We ran RPBE on r2SCAN geometries on W migration by the vacancy mechanism in NiAl (Pm-3m) (on Al's site, paired with a vacancy of Al) (remark: the same calculation in r2SCAN missed its lab check) and found that its activation energy of diffusion at a fixed vacancy concentration is 2.13 eV.
We ran rev-vdW-DF2 on the reaction CH2CH* + O* → C2H2* + OH* on Co(0001) (remark: not checked against measurements) and found that its energy of reaction with all species adsorbed separately is -0.46 eV.
When [FeCl₂(OH)(H₂O)₂] in aqueous solution (distorted trigonal bipyramidal, sextet) is calculated with B3LYP-D4/C-PCM with no outer waters, the O–H bond length of the H with the most positive partial charge is 0.973 Å, the E_ZPE is 166.8 kJ mol⁻¹ and the coordination number of the Fe center is 5.
When Au₂Si₂Y (I4/mmm) (J ⟂ [1-10] within the (111) surface plane, single crystal, Fuchs-Sondheimer-type diffuse surfaces with p = 0) is calculated with r2SCAN + a Boltzmann size-effect model (remark: not checked against measurements; its bulk resistivity comes from a calculation that missed its lab check), the ρ_film (5 nm, 295 K) is 31.7 micro-ohm cm, the ρ_film (10 nm, 295 K) is 24.9 micro-ohm cm and the ρ_film (20 nm, 295 K) is 21.2 micro-ohm cm.
When interstitial Ag in alpha-quartz SiO2 (P3221) (net spin 0 μB at charge +1 and 1 μB at charge 0) is calculated with DD-r2SCAN (remark: one charge is never the lowest (negative U); one vibration describes it poorly; such barriers missed their lab check, and real ones can be far lower), the Marcus barrier for electron capture in charge state +1 is 0.02 eV.
We ran PBE0-D3(BJ) on gaseous [Zr(SH)4]2 and found that its permanent dipole moment is 2.27 D, its E(HOMO) is -7.52 eV, its theoretical HOMO-LUMO energy gap is 4.37 eV, its vibrational zero-point energy is 194.9 kJ mol⁻¹, its S°_298 is 652 J/(mol K) and its harmonic vibrational frequency of the most intense IR band is 350 cm^-1.
We ran DFT-HSE06 on an Al-on-Hf substitution complexed with an O vacancy defect in ordered Hf₀.₅Zr₀.₅O₂ (Pc) (polar orthorhombic phase, Hf and Zr in alternate (001) planes, charge +2, spin 1/2, on the O site with 2 Hf and 2 Zr at a mean 2.19 Å, about C1 symmetry, nucleus: O with 1 Al at 1.94 Å, 1 Zr at 2.36 Å and 1 Hf at 2.50 Å, with the most spin) and found that its atomic p spin population ρp (PAW sphere) is 0.627 electrons.
We ran scalar-relativistic r2SCAN on a single gas-phase pair of neutral Al and As atoms (lowest state identified, atoms colliding head-on, vs. initial relative kinetic energy) (remark: not checked against measurements) and found that its minimum approach distance at an energy of 1000 eV is 0.4742 Å and its minimum approach distance at an energy of 3000 eV is 0.314 Å.